According to r2SCAN+rVV10, rhombohedral RbTl$_{2}$ErBr$_{6}$ (rubidium thallium erbium bromide) [R3] has an electron density of states mass of 3.9 m_e, an effective density of conduction states at 300 K of 1.9e+20 per cm³, a distance to the next conduction band of 0.15 eV, a hole mass of 4.0 m_e, a hole density of states mass of 5.3 m_e and an effective density of valence states at 300 K of 3e+20 per cm³.
At the r2SCAN+rVV10 level, monoclinic As$_{2}$SbSe$_{6}$ [C2/c] shows a shear modulus of 18.1 GPa, a Young's modulus of 44.9 GPa, a Poisson ratio of 0.24, a density of 5.43 g/cm³, a hydrostatic bulk modulus of 25.0 GPa and a universal anisotropy index of 1.3.
According to r²SCAN, orthorhombic Ta$_{2}$NbMoB$_{4}$ (tantalum niobium molybdenum boride) [Amm2] has an energy of formation of -0.8 eV/atom.
At the r2SCAN+rVV10 level, the 57Fe Mössbauer spectrum of rhombohedral SrFe$_{3}$Cl$_{12}$ (strontium iron chloride) [R3c] shows an isomer shift against α-iron (Fe) of 0.24 mm/s, a quadrupole splitting (Fe) of -0.42 mm/s, a field gradient Vzz (Fe) of -2.45 ×10²¹ V/m², a field gradient's asymmetry (Fe) of 0.44 and a spin moment in atomic sphere (Fe) of 3.65 μB.
According to r²SCAN, YScPdZn [F-43m] has an interband ε2 (0.5 eV) of 99, an interband ε2 (0.75 eV) of 31, an interband ε2 (1 eV) of 12, an interband ε2 (1.25 eV) of 7.4, an interband ε2 (1.5 eV) of 9.2 and an interband ε2 (2 eV) of 7.1.
According to r²SCAN, monoclinic gadolinium iodate [P2$_{1}$/c] has a gap slope with pressure of -33.2 meV/GPa, a calculated gap slope with log volume of 1.10 eV, a calculated least direct gap slope with log volume of 0.59 eV, a log moment slope with log volume of 0.00 and a hydrostatic bulk modulus of 33.2 GPa.
At the r2SCAN+rVV10 level, monoclinic MnMo$_{2}$S$_{2}$Se$_{4}$ [Cc] shows a hole density of states mass of 0.85 m_e, an effective density of valence states at 300 K of 2e+19 per cm³ and a distance to the next valence band of its spin of 0.11 eV.
According to r2SCAN+U+rVV10, orthorhombic Br$_{2}$ClMo [Pmmn] has a mean Bader basin volume (Mo) of 14.6 Å³, a mean Bader basin volume (Br) of 34.5 Å³ and a mean Bader basin volume (Cl) of 30.0 Å³.
According to r2SCAN+rVV10, Sn3Te2S2 [C2/m] has an elastic constant (C44) of 9.3 GPa, an elastic constant (C55) of 17.2 GPa, an elastic constant (C66) of 21.7 GPa, an elastic constant (C15) of 4.7 GPa, an elastic constant (C25) of 0.3 GPa and an elastic constant (C35) of 17.4 GPa.
According to r2SCAN shifted to the HSE06 gap+SOC, orthorhombic Bi$_{2}$HfS$_{5}$ (bismuth hafnium sulfide) [Cmcm] has a refractive index at 589 nm (along a) of 4.14, a refractive index at 589 nm (along b) of 3.61 and a refractive index at 589 nm (along c) of 4.25.
According to r2SCAN+U, PuK2RbF6 [#14] has an energy above hull of 44 meV/atom and a density of 4.22 g/cm³.
At the r²SCAN level, La2PdAg2 [Amm2] shows a wavelength (dip in reflectance) of 450 nm and a reflectance (dip in reflectance) of 39 %.